Computed values

Within HISS, an Al substitutional on Ge (6-fold site) in Ge₇V₁₀ in No. 162 (dopant: Al, 14.3%) is found to have an electronic DOS in a window of about ±0.4 eV centered on the Fermi energy of 0.403 states/eV per atom.
Within rev-vdW-DF2, the (101) facet of Al₈Rh in No. 139 (10.7 Å thick film) is found to have a calculated bandgap of 0.00 eV.